Calculated properties

r2SCAN run on ordered BaZn2Ga1.5Al0.5 (P-4m2, tetragonal) finished: K0 = 53 GPa
r2SCAN+rVV10 run on AcSCl (P21/c) finished: K0 = 35 GPa
r2SCAN+rVV10 run on AlC4N2H4Br3 (C2/c) finished: K0 = 16 GPa
r2SCAN run on intermetallic Zr2Rh5Ir (Pbam, orthorhombic) finished: K0 = 240 GPa
r2SCAN run on Y3Mg3CuAuZn (P-6) finished: K0 = 66 GPa
r2SCAN run on intermetallic ScZr2Rh3 (P4/mmm, tetragonal) finished: K0 = 160 GPa
r2SCAN run on cubic spinel zinc gallate finished: K0 = 198 GPa [experiment: bulk modulus = 233 GPa (spinel)]
r2SCAN run on calcium rhodium iridium carbide (CaRh2IrC) (P4/mmm, tetragonal) finished: K0 = 199 GPa
r2SCAN+rVV10 run on calcium silver silicide (Ca2AgSi) (R3m, rhombohedral) finished: K0 = 30 GPa
r2SCAN run on intermetallic LaZrCo (P4/nmm, tetragonal) finished: K0 = 83 GPa
r2SCAN run on Ag2CuRhF6 (P21/c) finished: K0 = 91 GPa
r2SCAN run on Sr4AuZn3 (Pmm2) finished: K0 = 29 GPa